{"compound": "Al8SbAs7", "space_group": "F-43m", "method": "DFT (r2SCAN)", "distance between the nearest aluminum and arsenic atoms [Å]": 2.46, "distance between the nearest aluminum and antimony atoms [Å]": 2.59}